Simulation summary

spinel Sn3N4 in Fd-3m, neutral Sn vacancy (6-fold site), 28-atom cell / DFT (PBEsol) / net spin magnetisation per cell 4.002 μB / largest on-site spin moment 0.399 μB
TiSi3O8 in Immm, P substituting for O (site 2 of 3), 1 in 24 / DFT (PBEsol) / net spin magnetisation per cell 1 μB / largest on-site spin moment 0.319 μB
Mn₃CdLi₂O₈ in R3̄m, palladium-on-lithium substitution, on 1 of 4 sublattice sites / r2SCAN meta-GGA (remark: doubtful) / net spin magnetisation per cell 17 μB / largest on-site spin moment 2.623 μB
AlPSe₄ in C2, neutral aluminum monovacancy, 36-atom supercell / r2SCAN meta-GGA / net spin magnetisation per cell 1 μB / largest on-site spin moment 0.236 μB